Computed values

Co3La4O9 (010) surface (Pnma) | DFT (r2SCAN) | surface energy: 0.96 J/m²
SnHfS3 (103) surface (Pnma) | r2SCAN+rVV10 | surface energy: 0.30 J/m²
RuCa35N12Te18 (2-10) surface (P1) | r2SCAN+rVV10 | surface energy: 0.73 J/m²
Al2Pt2La (201) surface (P4/nmm) | DFT (r2SCAN) | surface energy: 1.31 J/m²
beta-MoB2 (01-15) surface | r2SCAN+rVV10 | surface energy: 3.25 J/m²
V2CAs MAX phase (10-11) surface | DFT (r2SCAN) | surface energy: 1.79 J/m²
ZrY2N (015) surface (Immm) | r2SCAN+rVV10 | surface energy: 1.48 J/m²
SnBa3O4 (210) surface (Pnma) | DFT (r2SCAN) | surface energy: 0.39 J/m²
AlMg4 (017) surface (Immm) | r2SCAN+rVV10 | surface energy: 0.78 J/m²
orthorhombic HfCaO3 (001) surface (Pnma) | DFT (r2SCAN) | surface energy: 1.42 J/m²
Sr2Ti2O5 (P4/mmm), (101) surface | DFT (r2SCAN) | surface energy: 1.14 J/m²
AlZn2Nb (001) surface (P4/mmm) | DFT (r2SCAN) | surface energy: 2.03 J/m²
SnTe5 (P2/m), (001) surface | r2SCAN+rVV10 | surface energy: 0.25 J/m²
Ti5N2 (21-1) surface (C2/c) | DFT (PBEsol) | surface energy: 2.48 J/m²
LiB (0001) surface (R-3m) | r2SCAN+rVV10 | surface energy: 0.26 J/m²
Ga2SbSe (001) surface (P4/mmm) | r2SCAN+rVV10 | surface energy: 0.50 J/m²